First-principles data

rVV10 gives neutral antisite selenium on the sulfur sublattice (next to 3 Ta) in Hf₂TaS₂Se₄ (P3m1) (36-atom cell, μi = μi(pure element)) a defect formation energy of 0.49 eV. vdW-DF-C09 predicts that a neutral copper-site vacancy (9-fold site) in Cu₂HfSe₃ (P2₁/m) (24-atom cell, μi = μi(pure element)) (remark: doubtful: it includes the strain energy of another functional's geometry) has a defect formation energy of 0.01 eV. AM05 predicts that neutral antisite tellurium on the cadmium sublattice (site 2 of 4) in Cd₄Zn₃S₅Te₂ (R3m) (42-atom cell, μi = μi(pure element)) (remark: doubtful: it includes the strain energy of another functional's geometry) has a defect formation energy of 2.73 eV. MS0 gives a neutral Cd vacancy in Cd2SSe (I41/amd) (32-atom cell, from the pure elements) (remark: doubtful: it includes the strain energy of another functional's geometry) a defect formation energy of 2.43 eV. r²SCAN gives a neutral manganese-site vacancy in Rb₂MnF₅ (P4/mmm) (32-atom cell, μi = μi(pure element)) a defect formation energy of 8.94 eV. r²SCAN gives a neutral barium-site vacancy in Ba₂Pt₆GaGe (R-3m) (30-atom cell, μi = μi(pure element)) a defect formation energy of 4.17 eV. HSE gives a neutral gallium-site vacancy (site 4 of 4) in Ga₈NP₇ (R3) (32-atom cell, μi = μi(pure element)) (remark: doubtful: it includes the strain energy of another functional's geometry) a defect formation energy of 4.79 eV. MACE-MPA-0 (machine-learned potential) predicts that a neutral tin-site vacancy in PtSnTe (Pca2₁) (24-atom cell, μi = μi(pure element)) has a defect formation energy of 2.57 eV. r²SCAN predicts that a neutral Pb interstitial in BaPbOsO6 (P312) (27-atom cell, from the pure elements) has a defect formation energy of -0.95 eV. r²SCAN predicts that a neutral C vacancy (site 2 of 2) in Ge2Si3C3 (Amm2) (32-atom cell, from the pure elements) (remark: doubtful: it includes the strain energy of another functional's geometry) has a defect formation energy of 1.53 eV. HSE gives neutral antisite niobium on the tantalum sublattice in Ti₂TaNbC₄ (Pmmm) (32-atom cell, μi = μi(pure element)) (remark: doubtful: it includes the strain energy of another functional's geometry) a defect formation energy of 0.24 eV. GGA-PBEsol gives a neutral zinc-site vacancy (7-fold site) in Y₂PtZn₅ (P2₁/m) (32-atom cell, μi = μi(pure element)) a defect formation energy of 1.55 eV.